Calculated properties

isolated neutral La–Pb diatomic system, lowest-energy state found, with respect to the isolated atoms by scalar-relativistic ωB97M-V (remark: not checked against measurements; lacks spin-orbit coupling, which matters here) -> interaction energy (2 Å apart) 7.066 eV, interaction energy (2.2 Å apart) 1.985 eV, interaction energy (2.4 Å apart) -0.410 eV, interaction energy (2.6 Å apart) -1.322 eV